Calculated properties

compound  symmetry  theory  remark  result
cubic MnZrF6  Fm-3m  PET-OMat-S (machine-learned potential)  without LO-TO splitting  highest zone-center phonon 619 cm-1
ScZrRuIr  F-43m  MACE-MPA-0 (machine-learned potential)  -  volume 17 Å³/atom
K2H2Te  C2/c  SCAN+rVV10  doubtful  electron effective mass 0.49 m_e
Ru2AlSi  Fm-3m  rev-vdW-DF2  -  lowest optical phonon at the zone centre (negative if imaginary) 186.1 cm⁻¹